First-principles data

HISS predicts that the Sn_Si-Zn_Si associate in diamond cubic Si (Fd-3m, #227) (total magnetic moment 1 μB for q = -1 and 0 μB for q = -2) (remark: such values missed their lab check) has a full width at half maximum of the emission band at 0 K for hole capture at charge -2 of 0.14 eV.

HSE06 hybrid DFT gives Cr_Hf in ZrHfO4 (Pc, #7) (total magnetic moment 2 μB for q = 0 and 3 μB for q = -1) (remark: such values missed their lab check) an emission FWHM at 0 K for electron capture in charge state 0 of 0.63 eV.

HSE06 hybrid DFT predicts that the Be_C-Va_C associate in cubic diamond (C) (total magnetic moment 2 μB for q = -2 and 1 μB for q = -3) (remark: an unsure charge correction; such values missed their lab check) has a full width at half maximum of the emission band at 0 K for hole capture at charge -3 of 0.19 eV.

DD-r²SCAN gives Li_Al in α-Al2O3 (R-3c, #167) (total magnetic moment 2 μB for q = +2 and 1 μB for q = +1) (remark: such values missed their lab check) an emission FWHM at 0 K for electron capture in charge state +2 of 0.84 eV.

DD-r²SCAN gives Sc on Hf's site next to interstitial Cu in monoclinic HfO2 (P21/c) (net spin 1 μB at charge +1 and 0 μB at charge 0) (remark: such values missed their lab check) an emission FWHM at 0 K for electron capture in charge state +1 of 0.46 eV.

HISS gives the Mg_Si-Ti_Si associate in 4H-SiC (both defects at cubic (k) sites of the Si sublattice, net magnetic moment 1 μB when the charge is -1 and 0 μB when it is -2) (remark: such values missed their lab check) an emission FWHM at 0 K for electron capture in charge state -1 of 0.47 eV and a full width at half maximum of the emission band at 0 K for hole capture at charge -2 of 0.42 eV.

HSE06 hybrid DFT gives Ir_Zr in monoclinic ZrO2 (total magnetic moment 1 μB for q = 0 and 0 μB for q = -1) (remark: the host also self-traps holes; such values missed their lab check) a full width at half maximum of the emission band at 0 K for hole capture at charge -1 of 0.51 eV.